{"compound": "PtAg₃", "space_group": "Pm3̄m, cubic", "system": "Fe_Pt, substituted fraction x = 1/8", "method": "HSEsol", "remark": "doubtful: the run may have ended in a false, metastable or unconverged electronic or spin state", "near-Fermi-level density of states (DOS, window half-width ≈ 0.4 eV) [states/eV per atom]": 0.288, "spin polarization near the Fermi level [%]": -29.70}
{"compound": "ordered WSe₁.₇₅S₀.₂₅", "space_group": "Cm, monoclinic", "method": "PET-OMat-S+D3(BJ) (machine-learned potential)", "average volume per atom [Å^3/atom]": 19.7}
{"compound": "diniobium trioxide", "space_group": "R3̄, rhombohedral", "system": "(101̄1)-oriented surface, film 12.5 angstroms in thickness", "method": "PET-OMat-S (machine-learned potential)", "E_surf [J/m²]": 0.91}
{"compound": "CmAs", "space_group": "Fm3̄m, cubic", "system": "(001)-oriented surface, film 5.8 angstroms in thickness", "method": "PBEsol", "electron work function [eV]": 3.55}
{"compound": "Zr₂Pt₂Ga", "space_group": "C2/c, monoclinic", "system": "(100)-oriented surface, film 4.4 angstroms in thickness", "method": "HSEsol", "remark": "doubtful: it includes the strain energy of another functional's geometry", "E_surf [J/m²]": 1.98}
{"compound": "HfWO4", "space_group": "I41md", "method": "mBEEF", "remark": "doubtful: it includes the strain energy of another functional's geometry", "formation enthalpy [eV per atom]": -2.72}
{"compound": "HgSbP", "space_group": "P3m1", "system": "(11-20) surface, 5.8 Å film", "method": "N12-SX", "remark": "doubtful: this k-mesh is coarse for a metal", "ionization potential [eV]": 4.60}
{"compound": "Ti₂Ni₂Ga", "space_group": "P4/mbm, tetragonal", "method": "r2SCAN+rVV10", "near-Fermi-level density of states (DOS, window half-width ≈ 0.2 eV) [states/eV per atom]": 0.530}
{"compound": "HfZr2S4Se2", "space_group": "P3m1", "system": "La substituting for Hf, 1 in 4", "method": "r2SCAN+D3(BJ)-ATM", "remark": "doubtful", "cell spin magnetic moment [μ_B]": 0.000, "largest on-site spin moment [μ_B]": 0.000}
{"compound": "Mo₂Cr₃C₂", "space_group": "C2/m, monoclinic", "method": "r2SCAN+rVV10", "near-Fermi-level density of states (DOS, window half-width ≈ 0.4 eV) [states/eV per atom]": 0.660}
{"compound": "Cu₂HgGeSSe₃", "space_group": "Cm, monoclinic", "method": "HSE06", "calculated widest gap in the density of states around EF [eV]": 0.619, "calculated HOMO-LUMO gap [eV]": 0.619}
{"compound": "Ba3Mo2O9", "space_group": "R-3c", "method": "r²SCAN", "remark": "doubtful", "electron effective mass m* [m0]": 3.39}
{"compound": "Ta₂Ni₂GeSi", "space_group": "Pmc2₁, orthorhombic", "system": "(110)-oriented surface, film 9.8 angstroms in thickness", "method": "BEEF-vdW", "near-Fermi-level density of states (DOS, window half-width ≈ 0.2 eV) [states/eV per atom]": 0.828}
{"compound": "Sr2ZnSeO6", "space_group": "Fm-3m", "method": "MACE-MPA-0 (machine-learned potential)", "average volume per atom [Å^3/atom]": 12.2}
{"compound": "Y4AgZn", "space_group": "P4/mmm", "system": "(110) surface, 7.5 Å film", "method": "r2SCAN+D3(BJ)-ATM", "near-Fermi-level density of states (DOS, window half-width ≈ 0.2 eV) [states/eV per atom]": 1.221}
{"compound": "MgAu₁₄Al", "space_group": "P4/mmm, tetragonal", "system": "V_Au[0] (site 5 of 5), 32-atom supercell", "method": "r²SCAN", "near-Fermi-level density of states (DOS, window half-width ≈ 0.4 eV) [states/eV per atom]": 0.304}